Simulation summary

## hexagonal intermetallic TaV2 [P63/mmc]
DFT-r2SCAN results
bulk modulus: 211 GPa
observed: TaV2 (C15, Fd-3m): bulk modulus 200 GPa (at low temperatures)

## A15 Mo3Al [Pm-3n]
DFT-r2SCAN results
bulk modulus: 236 GPa